DFT results

PBE0-D3(BJ)/SMD//B3LYP-D4 gives the wet-etch step in which HBr in water breaks the Zn-S bond of the ZnS cluster model Zn(OH)(H₂O)₂-SH (with 3 extra explicit solvent waters and 1 molar etchant (already assembled), an alternative to the lowest-lying pathway found, new ligand first attaches to the metal center) (remark: this method missed its lab check; the metal has fewer neighbors than in many solids, so may react far more easily than its film; the metal may hold too few waters; ωB97M-V's barriers on metals are below measured ones) a Gibbs energy barrier at 25 °C (largest rise from the reactants or any minimum reached first) of 71.0 kJ/mol.
DD-r2SCAN predicts that the vacancy-Ga pair (Vac_Si–Ga_Si) in 4H-silicon carbide [P6₃mc] (hh configuration (hexagonal Si site + hexagonal Si site), total magnetic moment 1 μB for q = 0 and 2 μB for q = -1, metastable configuration for q = -1) (remark: the same atoms are lower as another defect; may be a broken-symmetry spin state; the spin is unsure; the pair isn't bound at some charges) has a mass-weighted displacement ΔQ between the charge states (0/-1) of 0.86 amu^½ Å and a largest displacement of an atom between the charge states (0/-1) of 0.15 Å.
DFT-r2SCAN predicts that Ta on Zr's site next to interstitial H in monoclinic ZrO2 [P21/c] (charge -1, C1 symmetry, local vibrational mode: the highest of 3, mainly a stretch of Ta-H) has a harmonic wavenumber of 1731 cm-1 and a harmonic wavenumber (D in place of the defect's H) of 1232 cm-1.
HSE06 ΔSCF on r2SCAN geometries predicts that an O atom (neighbours Zn at 1.86 Å (which has 4 O), Zn at 1.92 Å (4 O), In at 1.99 Å (4 O); 2.61 Å from the defect) at interstitial H (charge -1; as H on metal; nearest metals Zn at 1.7 Å, Zn at 1.8 Å, In at 3.0 Å, Ga at 3.0 Å and In at 3.2 Å) in non-crystalline In–Ga–Zn oxide with [In]:[Ga]:[Zn] = 2:1:2 (remark: not checked against measurements; a learned potential made the glass; usually not the lowest form at this charge; without the cell's charged background, about 0.2 eV higher per unit of positive charge) has a core-level O 1s binding-energy shift (relative to its element's mean in the defect-free film) of -0.12 eV.
DFT-r2SCAN predicts that sulfur trapped by the molybdenum vacancy in trimolybdenum silicide (Mo₃Si) [Pm3̄n] (S coordinated by 6 Mo and 3 Si, vacancy formation energy included, S from H₂S releasing H₂, removed Mo referenced to elemental Mo) (remark: not checked against measurements) has a solution energy (without zero-point energy) of 2.38 eV and a solution energy (with zero-point energy) of 2.29 eV.
rev-vdW-DF2 gives Zr(CH3)CpCl2 adsorbed on Al-terminated D023-ZrAl3(110) (remark: this method missed its lab check) a formation energy (against Zr(s), CH4(g), HCl(g) and H2(g)) of 0.84 eV.
DFT-r2SCAN gives substitutional W on the Al site (W_Al) in ScAl [Pm3̄m] (remark: not checked against measurements) a solution energy (against bulk W and bulk Al) of 0.55 eV.
r2SCAN+rVV10 on rev-vdW-DF2 geometries gives an ordered monolayer of the phosphonic acid C12H27O3P (R-PO(OH)2 → RPO3H* + ½ H2, R = dodecyl) on bare WC(0001), ending in W (packing density 3.42 molecules/nm², 1 per supercell) (remark: not checked against measurements) a reaction energy per molecule (from the uncoated surface and the gas, negative if favourable) of -3.56 eV and a work function of the uncoated surface of 5.14 eV.
r2SCAN+rVV10 on rev-vdW-DF2 geometries gives an ordered monolayer of the carboxylic acid C19H38O2 (R-COOH → RCOO* + H*, R = octadecyl, H* on a surface anion) on uncovered (110) surface of TiO₂ with the rutile structure (packing density 5.23 molecules/nm², 2 per supercell) (remark: not checked against measurements; sensitive to the slab's thickness; not every molecule is bonded to the surface; protons moved, so the layer isn't quite the equation's product) a reaction energy per molecule (from the uncoated surface and the gas, negative if favourable) of -2.92 eV.
r2SCAN+rVV10 predicts that a shorted capacitor of wurtzite Zn0.67Mg0.33O (0001) between Pd(111) electrodes (8 cation planes thick, ordered alloy with zigzag chains of the rarer cation, fcc Pd strained to fit the film, abrupt single-domain model, at the interface that the polarization points toward) (remark: not checked against measurements) has an areal density of contacts from the film's Mg to the electrode's Pd of 3.7 per nm², a shortest length of contacts from the film's Mg to the electrode's Pd of 2.60 Å, a mean length of contacts from the film's Mg to the electrode's Pd of 2.60 Å, an areal density of contacts from the film's Zn to the electrode's Pd of 22.0 per nm², a shortest length of contacts from the film's Zn to the electrode's Pd of 2.69 Å and a mean length of contacts from the film's Zn to the electrode's Pd of 2.71 Å.
DD-PBE0 on HSE06 geometries gives the N-N pair (N_O–N_O) in theta-alumina (charge +1, spin 1/2, on the O site with 3 Al at a mean 1.79 Å and the O site with 3 Al at a mean 1.79 Å, about C2h symmetry, nucleus: Al with 5 O at 1.85 to 2.00 Å and 1 N at 2.04 Å, 2.04 Å from the atom with the most spin, mean of 2 alike) (remark: this charge is never the stable one; the isotropic part lacks core polarization) an isotropic ²⁷Al hyperfine coupling a of -12.1 MHz and an axial ²⁷Al hyperfine coupling b (A∥ = a + 2b) of 0.47 MHz.
r2SCAN+rVV10 predicts that a short-circuited TiN(111)/Hf₀.₅Zr₀.₅O₂(001)/TiN(111) capacitor with a polar Pca2_1 film and Ti-terminated electrodes (8 cation planes thick, ordered alloy, rock-salt TiN strained to fit the film, abrupt single-domain model, polarization counted from cubic fluorite, with 1/2 H added for each outermost cation at its top interface, polarized toward the top interface, planes counted from the interface that the polarization points away from) (remark: not checked against measurements) has an out-of-plane polar cation-anion offset in cation plane 2 of 0.30 Å, an out-of-plane polar cation-anion offset in cation plane 3 of 0.30 Å, an out-of-plane polar cation-anion offset in cation plane 4 of 0.31 Å, an out-of-plane polar cation-anion offset in cation plane 5 of 0.31 Å, an out-of-plane polar cation-anion offset in cation plane 6 of 0.31 Å and an out-of-plane polar cation-anion offset in cation plane 7 of 0.31 Å.